First-principles data

Task: estimate the PBE+D3(BJ) result for Na3S2O (space group P3) (remark: doubtful: it includes the strain energy of another functional's geometry).
Answer: energy of mixing from NaO and NaS in the P-62m structure -36.74 meV/atom